First-principles data

MoSSe, Cl substitutional on Se (Cl_{Se}) in a sheet, 14.3% Cl doping | DFT-PBEsol (remark: doubtful) | E_vac − E_F: 3.97 eV
PdTa2S4Se2, As substituting for Se (10-fold site) in a sheet, 16.7% As | DFT-r2SCAN (remark: doubtful) | E_vac − E_F: 5.29 eV
NiGa₂S₄, neutral S vacancy (V_{S}) (3-fold site) in a sheet, 28-atom simulation cell | DFT-PBEsol (remark: doubtful) | E_vac − E_F: 5.05 eV
NbVP2 (Imm2), (010) surface, 4.9 Å film | DFT-PBE | E_vac − E_F: 4.58 eV
AuScSSe (P3m1), sheet, 3 layers | DFT (LDA) (remark: doubtful) | E_vac − E_F: 5.42 eV
Fe₂CoNiB₂(110) (Fmm2), 7.1 Å thick | DFT-r2SCAN | E_vac − E_F: 4.40 eV
TiSe2, sheet | DFT-r2SCAN | E_vac − E_F: 5.45 eV
CuAu-type PtNi(110), 3.8 Å thick | DFT-PBEsol | E_vac − E_F: 5.57 eV